Ga4Zr3O12 (C2/m) by r2SCAN -> calculated density 5.30 g/cm3, energy relative to the most stable decomposition products 61 meV atom⁻¹, cohesive energy E_c 6.07 eV/atom